Within hybrid DFT (HSE06), Ca3Ga3Ge2SbO14 (P321, #150) (remark: without LO-TO splitting) is found to have a highest zone-center phonon frequency of 844 cm⁻¹.